Within PBEsol on HSE06 geometries, Ti on Al's site next to Zn on Al's site in wurtzite AlN (space group P63mc) (charge -1, spin 1/2, about Cs symmetry, nucleus: Ti with 4 N at 1.90 to 2.10 Å, part of the defect and with the most spin) (remark: not checked against measurements) is found to have a quadrupole coupling eQVzz/h of ⁴⁷Ti of 23.7 MHz.

Rh on Ti's site in rutile TiO2 (space group P42/mnm) (charge +2, spin 3/2, about C2 symmetry, nucleus: Ti with 6 O at 1.80 to 2.19 Å, 3.07 Å from the atom with the most spin, mean of 2 alike) was studied in PBEsol on HSE06 geometries (remark: not checked against measurements; the ground state is unsure), where its quadrupole coupling eQVzz/h of ⁴⁷Ti equals 18.4 MHz.

Re(Ti) in tetragonal strontium titanate (charge +2, spin 1/2, about C1 symmetry, nucleus: Ti with 6 O at 1.89 to 2.01 Å, 3.95 Å from the atom with the most spin) was studied in HSE06 (remark: not checked against measurements; some of the distortion may be the host's own), where its quadrupole coupling eQVzz/h of ⁴⁷Ti equals 9.41 MHz and its field-gradient asymmetry η equals 0.33.

Within r²SCAN on HSE06 geometries, a P(Si)-Ti(Hf) pair in hafnon (hafnium silicate) (charge -3, spin 1, about C1 symmetry, nucleus: Ti with 7 O at 2.10 to 2.44 Å, part of the defect and with the most spin) (remark: not checked against measurements) is found to have a quadrupole coupling eQVzz/h of ⁴⁷Ti of 45.5 MHz.

An Al(Mg)-Ti(Mg) pair in magnesium oxide (MgO) (charge +1, spin 1, about C2v symmetry, nucleus: Ti with 6 O at 2.14 to 2.17 Å, part of the defect and with the most spin) was studied in r²SCAN on HSE06 geometries (remark: not checked against measurements), where its quadrupole coupling eQVzz/h of ⁴⁷Ti equals -29.8 MHz.

A Ge(Ga)-Ti(Ga) pair in beta-gallium oxide (space group C2/m, no. 12) (charge +1, spin 1/2, on the Ga site with 4 O at a mean 1.84 Å and the Ga site with 6 O at a mean 2.00 Å, about C1 symmetry, nucleus: Ti with 6 O at 1.96 to 2.13 Å, part of the defect and with the most spin) was studied in HSE06 (remark: not checked against measurements), where its quadrupole coupling eQVzz/h of ⁴⁷Ti equals 34.0 MHz and its field-gradient asymmetry η equals 0.56.